{"compound": "barium palladium germanide Ba2PdGe", "space_group": "No. 160", "system": "(11-20) face, film thickness 4.5 Å", "method": "vdW-DF3-opt1", "E_vac − EF [eV]": 2.86}
{"compound": "NbP2", "space_group": "C2/m", "system": "(110) surface, 9.0 Å film", "method": "DFT (LDA)", "E_vac − EF [eV]": 5.26}
{"compound": "lanthanum iron iridium silicide LaFeIrSi2", "space_group": "No. 119", "system": "(100) face, film thickness 6.1 Å", "method": "DFT (r2SCAN)", "E_vac − EF [eV]": 3.77}
{"compound": "YbIr", "space_group": "Pm-3m", "system": "(110) surface, 11.6 Å film", "method": "N12", "E_vac − EF [eV]": 3.25}